DFT results

[optB88-vdW] Nb15In (Pm-3m), neutral point defect O_i, 32-atom cell: density of states within about 0.4 eV of the Fermi level = 1.017 states/eV per atom